Calculated properties

## orthorhombic Li2HgGeO4 (space group Pmn21)
r2SCAN results
ρ_calc: 6.15 g cm⁻³
formation energy ΔEcp relative to the most competing phases: 12 meV/atom
E_coh: 4.05 eV atom⁻¹

## tetragonal Hf4MoGe3 (space group I4/mcm)
r2SCAN results
mean formation energy of a set of vacancies: 1.97 eV

## Na6Nb5SbF36 (space group P1), (001) surface
DD-RSH-CAM, as a correction to r2SCAN+rVV10 results
remark: from the mean of two unlike faces
depth of the valence band maximum below the vacuum level from DD-RSH-CAM: 15.66 eV
electron affinity (EA) from the DD-RSH-CAM hybrid functional: 3.57 eV

## inverse spinel copper ferrite (space group Imma)
r2SCAN results
max. atomic moment: 3.79 μB
spontaneous magnetization: 0.16 T
energy change from FM to the most stable non-FM ordering: -213 meV per magnetic atom
experiment: CuFe2O4 (tetragonal spinel, I41/amd): saturation magnetisation 0.17 T

## orthorhombic KYPt2 (space group Pmmn)
r2SCAN results
heat of formation: -0.75 eV atom⁻¹

## monoclinic Ga2Ge2O7 (space group C2/m)
r2SCANh results
volume per atom: 11.1 Å³ per atom

## monoclinic U3Hf5C8 (001) (space group C2/m)
PBEsol results
specific surface energy: 1.39 J/m^2

## rhombohedral lanthanum lutetium oxide (space group R3c)
r2SCAN results
ρ_calc: 8.01 g cm⁻³
formation energy ΔEcp relative to the most competing phases: 22 meV/atom
E_coh: 7.12 eV atom⁻¹

## monoclinic Hg3Cd8MoTe8Se4 (space group Cm)
HSE06 results
calculated band gap: 0.34 eV

## ZrGe7O16 (space group I-4)
HSE06 results
total magnetic moment per atom: 0.00 μB per atom

## Bi3SbSe6 (space group P21/m)
r2SCAN+rVV10 results
volume per atom: 29.2 Å³ per atom

## cubic Sc4C3 (space group I-43d)
DD-r2SCANH results
calculated band gap: 0.81 eV

## monoclinic CuCo3Si4O10Cl3 (space group Cm)
r2SCAN+U+rVV10 results
volume per atom: 13.4 Å³ per atom

## monoclinic AcTaO4 (space group C2/c)
r2SCAN results
remark: without LO-TO splitting
highest Γ-point phonon frequency: 800 cm^-1

## rhombohedral ordered Ga0.5Al15.5Sb19 (0001) (space group R3)
r2SCAN+rVV10 results
remark: may be polar
specific surface energy: 0.84 J/m^2

## monoclinic RbHfTi2N4 (001) (space group P21/m)
r2SCAN results
specific surface energy: 0.23 J/m^2

## Sr2YS3 (space group I4/mmm)
PBEsol results
ρ_calc: 4.16 g cm⁻³
formation energy ΔEcp relative to the most competing phases: 58 meV/atom
DOS at the Fermi level: 0.26 per eV per atom

## tetragonal LiY4GaSi2 (space group I4/mcm)
r2SCAN results
calculated band gap: 0.00 eV

## orthorhombic V2O(BO3) (space group Pnma)
r2SCAN results
ρ_calc: 4.34 g cm⁻³
formation energy ΔEcp relative to the most competing phases: 8 meV/atom
E_coh: 6.41 eV atom⁻¹
DOS at the Fermi level: 0.38 per eV per atom

## rhombohedral Cu2Ge2Te3 (space group R-3m)
r2SCAN results
total magnetic moment per atom: 0.00 μB per atom

## kesterite Ag2CdSnS4 (110)
the study of adsorption in HSE06 (starting from r2SCAN+rVV10's structures) results
Ead of S using HSE06: 0.66 eV

## tetragonal KGdRu3GeSi2 (space group P4/nmm)
r2SCAN results
volume per atom: 22.0 Å³ per atom

## triclinic Zn8Ti12N9 (space group P-1)
r2SCAN results
bulk modulus K: 156 GPa

## Na3CrGe12Te16 (space group R3m), (02-21) surface, slab: large
r2SCAN results
H adsorption energy (r2SCAN): -0.20 eV
r2SCAN Ead(CO): -1.06 eV
r2SCAN adsorption energy of H relative to that of CO: 0.86 eV